| compound | space group | system | functional | remark | result |
|---|---|---|---|---|---|
| adlayer of Cp on Al-terminated γ-TiAl(110) | - | 1.37 nm² cell | rev-vdW-DF2 | the surface itself rearranges | work function (5.1 per nm²) 4.38 eV; mean Bader charge per adsorbate (5.1 per nm²) -1.10 e |
| step in which adsorbed CHCCHCCH and adsorbed O react to give adsorbed CHCCHCC and adsorbed OH on Ru(0001) | - | - | harmonic transition-state theory on optB88-vdW//rev-vdW-DF2 | the same calculation in rev-vdW-DF2 missed its lab check on barriers | log10 of the forward rate constant in s⁻¹ (200 °C, per site at unit coverages) -4.7; log10 of the forward rate constant in s⁻¹ (300 °C, per site at unit coverages) -1.5; log10 of the forward rate constant in s⁻¹ (400 °C, per site at unit coverages) 0.7; log10 of the backward rate constant in s⁻¹ (300 °C, per site at unit coverages) 4.9 |
| the reaction cyclo[CCHCHCHCHCH]* → cyclo[CCCHCHCHCH]* + H* on Mo/Si-terminated tetragonal MoSi2(110) | - | - | harmonic transition-state theory on RPBE//rev-vdW-DF2 | - | log10 of the forward rate constant in s⁻¹ (200 °C) 11.4; log10 of the forward rate constant in s⁻¹ (300 °C) 11.7; log10 of the forward rate constant in s⁻¹ (400 °C) 12.0; log10 of the backward rate constant in s⁻¹ (300 °C, per site at unit coverages) 6.2 |
| cubic Pt3Al | - | r2SCAN structure | LAK + Boltzmann transport with a constant relaxation time | the same calculation in r2SCAN missed its lab check on Hall coefficients for a constant mean free path; the lattice has imaginary phonons at 295 K in one or more functionals | ordinary weak-field Hall coefficient at 295 K (negative if electron-like) 2.00 ×10⁻¹⁰ m³/C |
| hydroxylated α-Al2O3(0001) (15.3 bridging OH/nm²) | - | Si atom (in C4H12NSi; bonded to 2 H and N, and to O of the surface) of the adsorbed product of the step O-H* + SiH2(NEt2)2 → O-SiH2(NEt2)* + HNEt2, coverage 0.73 per nm² | PBEsol ΔSCF on r2SCAN+rVV10 geometries | its lab check passed, but had no case like this; the product may have lower forms | core-level Si 2p3/2 binding energy (from the vacuum level of the adsorbate-free surface, calibrated to one measured line) 105.43 eV |
| InGaZnO4 | P2/m | N on O's site, Ga and Zn ordered in rows, charge +1, spin 1, on the O site with 2 Ga and 2 Zn at a mean 1.99 Å, about Cs symmetry, nucleus: O with 1 Zn at 1.97 Å and 3 In at 2.17 to 2.18 Å, 2.84 Å from the atom with the most spin, mean of 2 alike | HSE | this charge is never the stable one | net p spin on the atom (in its PAW sphere) 0.070 electrons |
| Cu3Sn | P6_3/mmc, No. 194 | (11-20) top surface, current in that plane and perpendicular to [0001], single crystal with fully diffuse surfaces | r2SCAN + a Boltzmann size-effect model | not checked against measurements; its bulk resistivity comes from a calculation that missed its lab check | square-wire resistivity at 295 K (5 nm wide) 27.1 μΩ cm; square-wire resistivity at 295 K (10 nm wide) 17.2 μΩ cm; square-wire resistivity at 295 K (20 nm wide) 12.2 μΩ cm |
| (101) surface of α-cristobalite SiO2 with a single-silanol density of 4.9 nm⁻² | - | etch step (*O)2Si(OH)2 + H2O(g) + NH3(g) → (*O)Si(OH)3 + *OH + NH3(g) (H2O breaking the Si-O back bond, with NH3 as the proton's relay; once the site has reacted with 1 H2O), 1.63 nm² cell | RPBE//r2SCAN+rVV10 | r2SCAN+rVV10 missed its lab check on barriers; a higher saddle may lie on the way; the saddle covers only a later part of the step; the saddle covers only part of the step | reverse barrier (from the adsorbed products) 0.58 eV |
| aqueous-phase Si–H scission by OH⁻ in the Si(SiH3)(OH)2-H cluster model of Si | - | 3 further explicit waters, etchant at 1 mol/L, associative path | LC-ωPBE-D3(BJ)/SMD//B3LYP-D4 | this method missed its lab check | Gibbs energy of the reactant complex relative to the separated reactants (25 °C) -4.0 kJ/mol; Gibbs energy of the first transition state relative to the separated reactants (Si-O forms, 25 °C) 41.5 kJ/mol; Gibbs energy of the first intermediate relative to the separated reactants (adduct, 25 °C) 19.7 kJ/mol; Gibbs energy of the second transition state relative to the separated reactants (Si-H breaks, 25 °C) 38.7 kJ/mol; Gibbs energy of the second intermediate relative to the separated reactants (with the bond broken and a new group on the center, 25 °C) 11.5 kJ/mol; Gibbs energy of the third transition state relative to the separated reactants (H transfer, 25 °C) 18.1 kJ/mol |
| ZnO (P63mc) with Mg on 1.39% of the Zn sites (5.9×10²⁰ cm⁻³) | - | periodic array of neutral dopants, at the undoped r2SCAN lattice, no spin-orbit coupling | LAK on r2SCAN geometries | not checked against measurements | band velocity relative to the undoped band's (corrected for the array's band folding, conduction band, at the level that one electron per dopant would reach) 1; spectral weight kept by the unfolded band (conduction band, at the level that one electron per dopant would reach) 100 %; share of the band on Mg (conduction band, at the level that one electron per dopant would reach) 0.2 %; share of the band on the replaced atom before doping (conduction band, at the level that one electron per dopant would reach) 0.7 % |
| Cu segregant at the N-terminated Ru(0001)/TiN(111) coincidence interface | - | one solute atom per 1.01 nm², matched at 16:13 surface cells, rotated by 13.9°, TiN strained by 0.3% and 0.3% | RPBE | not checked against measurements; an idealized interface, with no sites tried inside the TiN | segregation energy from a substitutional site in bulk Ru (negative if bound) (most stable site) -0.75 eV |
| Dy-doped antipolar orthorhombic Pbca HfO2 with 18.8% Dy on the cation sites and 4.69% charge-compensating O vacancies on the O sites | - | stress-free, one quasi-random Hf26Dy6O61 cell | HSE06 on r2SCAN+rVV10 geometries | not checked against measurements; the polar phase is strongly distorted; a more distorted form of the stress-free antipolar phase is lower | energy relative to the polar Pca21 phase 5.7 meV per formula unit |
| c-[CH2CH2CH2CHCHCH] adsorbed on Mo3Si(110) with Si termination | - | - | rev-vdW-DF2 | - | net Bader charge on the adsorbate -0.60 e; work function change on adsorption (one adsorbate per 1.35 nm²) -0.56 eV; highest harmonic wavenumber of the adsorbate 3072 cm-1 |
| 4H-SiC(0001), with one OH on each top Si atom | - | reaction O-H* + Hf(NMe2)4 → O-Hf(NMe2)3* + HNMe2 (first ligand exchange), 0.98 nm² cell | rev-vdW-DF2//r2SCAN+rVV10 | not checked against measurements; on the hexagonally stacked one of this polytype's two terraces; other bonds change too | reaction energy (from the separated reactants to the separated products) -2.12 eV; reaction energy (from the separated reactants to the adsorbed products, before desorption) -1.57 eV |
| Ti(CH3CH(CH3)O)4 adsorbed on Si-terminated C49-TiSi2(021) (axes a < c < b) | - | - | rev-vdW-DF2 | this method missed its lab check on binding energies | harmonic free energy of adsorption at 10 Pa (200 °C) -0.10 eV; harmonic free energy of adsorption at 10 Pa (300 °C) 0.25 eV; harmonic free energy of adsorption at 10 Pa (400 °C) 0.60 eV |
| amorphous HfO2 surface with an F coverage of 6.7 nm⁻² | - | reaction HfCl3* + F* → Hf vacancy + HfFCl3(g) at a top Hf atom (originally bonded to 5 F and 1 O), 1.19 nm² cell | RPBE//r2SCAN+rVV10 | not checked against measurements; a state may be metastable; one patch of a glass that a learned potential made; the surface is metastable, as it has a lower form | desorption energy of the etch product 1.03 eV |
| removal of one fluorine atom from an isolated CF3COF molecule to leave CF3CO | - | parent molecule: trifluoroacetyl fluoride | ωB97M-V//ωB97X-D3(BJ) | not checked against measurements | bond dissociation energy at 0 K 5.10 eV |
| Cl* + Si3H8* → HCl* + SiH3SiH2SiH2* on Si-terminated NbSi2(10-12) | - | - | harmonic transition-state theory on optB88-vdW//rev-vdW-DF2 | the same calculation in rev-vdW-DF2 missed its lab check on barriers; a lower path, on which other bonds change too, may exist | log10 of the forward rate constant in s⁻¹ (200 °C, per site at unit coverages) -3.7; log10 of the forward rate constant in s⁻¹ (300 °C, per site at unit coverages) -0.4; log10 of the forward rate constant in s⁻¹ (400 °C, per site at unit coverages) 1.8; log10 of the backward rate constant in s⁻¹ (300 °C, per site at unit coverages) 4.5 |
| a 4-atom Co cluster on bare TiC(100) | - | lowest form found, unreacted with the surface | RPBE | the same calculation in r2SCAN+rVV10 missed its lab check; rests on an intact structure that is metastable against reacting with the surface | binding energy per atom against isolated adatoms (positive if bound) 0.84 eV; energy to detach one atom as an isolated adatom 1.57 eV; energy per atom relative to the bulk metal 0.94 eV; binding energy per atom against free atoms (positive if bound) 3.41 eV; energy to split into adsorbed clusters of 2 and 2 atoms 1.96 eV |
| the gas-phase dissociation SiF3(OAc) → SiF3 + OAc | - | - | ωB97M-V//ωB97X-D3(BJ) | not checked against measurements | bond dissociation energy at 0 K 5.49 eV |
| the gas-phase dissociation Mn(EtCp)⁻ → Mn + EtCp⁻ | - | - | ωB97M-V//ωB97X-D3(BJ) | not checked against measurements; unsure, as CCSD(T) disagrees | dissociation energy at 0 K 1.21 eV |
| antipolar orthorhombic (Pbca) HfO2 with Dy on 6.25% of the cation sites and compensating vacancies on 1.56% of the O sites | - | stress-free, one quasi-random Hf30Dy2O63 cell | r2SCAN+rVV10 | - | volume per cation site 33.34 Å³ |
| amorphous 5:1:6 indium-gallium-zinc oxide | - | O atom (bonded to 2 In, 1 Ga and 1 Zn at 1.88 to 2.33 Å), defect-free, quenched sample 3 | r2SCAN with semicore states | such values missed their lab check; a learned potential made the glass | quadrupole coupling C_Q of ¹⁷O -3.12 MHz |
| zinc-blende GaP | F-43m | Au on Ga's site, net spin 2 μB at charge 0 and 1 μB at charge -1 | DD-r2SCAN | the spin is unsure | mass-weighted displacement ΔQ between the charge states (0/-1) 2.25 amu^½ Å; largest displacement of an atom between the charge states (0/-1) 0.10 Å |